Compound  Symmetry  Theory  Remark  DOS at the Fermi level [states/eV per atom]
As1 Ni2 Si1  Pmn2_1  DFT-LDA  doubtful  0.438
tungsten mononitride (WN)  P6_3/mmc  GGA-PBE  -  0.305